Crystal & Symmetry & Theory & Remark & Mean distance between the manganese site and the 12 closest atoms [angstrom] \\
\hline
NiMnFe2 & P2/m & DFT (PBEsol) & doubtful & 2.449 \\